Simulation summary

formula	space group	system	theory	work function [eV]
(110) NbRuCu surface	#107	11.4 Å film	HISS	4.6
Y3Si	-	(010) film, about 14 Å thick, with Sc for the outermost Y	BEEF-vdW	3.2
(010) NbWMo4 surface	#35	8.9 Å film	r²SCAN	4.6
(10-10) Mg3Y3Ir2Au surface	#189	6.4 Å film	HSE06	3.2
(110) RuPdGa2 surface	#123	10.8 Å film	HSEsol	4.9
Zr3TaS8	#166	two-dimensional structure, 1 layer	HSE06+D3(BJ)	5.2
Co3Ni2	R-3m	(10-11) surface, 6.3 Å film	r²SCAN	4.6
Sc3Se	-	(001) thin film, about 8 Å thick	r²SCAN	3.1
FeCoPt	P-6m2	(11-20) surface, 10.2 Å film	r²SCAN	4.9
(11-20) MoSiC2 surface	#160	6.2 Å film	PBEsol	4.7
(001) La3InSn3 surface	#12	14.7 Å film	HSE06	3.0
TiNbMnRu	-	(110) thin film, about 9 Å thick, with Ni for the outermost Mn	r²SCAN	4.5
(110) Ca4ZnAl surface	#123	10.4 Å film	HSE06	3.0
HfNbIn	I4mm	(110) surface, 7.5 Å film	r2SCAN+D3(BJ)	4.4
(10-10) Hf2VC3 surface	#164	8.2 Å film	PBEsol	3.4
rock-salt YS	Fm-3m	(001) surface, 10.9 Å film	LDA	2.6